First-principles data

compound	space group	system	theory	result
MnIn17Al18P36	Pm	-	DFT-PBEsol	shear modulus 33 GPa; modulus of elasticity in tension 88 GPa
Sm2FeIr3 (0001)	R-3m	-	DFT-r2SCAN	electron work function 2.7 eV
Tl4SnTe3	I4/mcm	-	r²SCAN+rVV10	shear modulus 18 GPa; modulus of elasticity in tension 46 GPa
SrCd2As2	P-3m1	-	DFT-HSE06	theoretical bandgap 0.9 eV
Sr6YRh(BO3)6	R-3	neutral O vacancy defect, O-rich limit	DFT-r2SCAN	energy of formation 4.5 eV
Sc3S2	R-3m	-	DFT-r2SCAN	atomic volume 20 Å3/atom
β-Y2Si2O7 (110)	-	-	the study of adsorption in HSE06 (starting from r²SCAN's structures)	adsorption energy E_ads of OH calculated with the HSE06 hybrid functional 1.86 eV
AgH2As3O9	P-1	-	r²SCAN+rVV10	shear modulus 22 GPa; modulus of elasticity in tension 58 GPa
OsZn15Sn16As24N8 (121)	P1	-	DFT-r2SCAN	surface energy σ 0.7 J/m²
AgBiO2	P21/m	-	DFT-HSE06	theoretical smallest direct gap 2.82 eV
Sr2Cu3O5 (100)	Cmmm	slab: large	DFT-r2SCAN	H adsorption energy (r2SCAN) -1.355 eV
Al3BC	P6_3/mmc	-	DFT-HSE06	net spin moment 0.0 μB/atom
Fe6GaAl5	Cmmm	-	DFT-r2SCAN	atomic volume 13 Å3/atom
ordered InSb0.5P0.5	I-42d	-	DFT-r2SCAN	E_form -0.3 eV per atom
CdZnS2	P-4m2	-	DFT-r2SCAN	atomic volume 22 Å3/atom
BaY2MgO5	Immm	-	r²SCAN+rVV10	E_form -3.5 eV per atom